Simulation summary

compound	case	functional	magnetic moment within the Pt's atomic spheres (at 204.23 fs) [μB]	magnetic moment within the Pt's atomic spheres (at 270.23 fs) [μB]
pristine platinum (111) surface	recoil ejection of Pt from the surface, kick along the outward normal to the Pt atom, which has 9 Pt-Pt bonds to the surface and is outermost, 0.80 nm² cell at 0 K, one trajectory after a recoil of 7.781 eV	r2SCAN molecular dynamics	1.37	1.52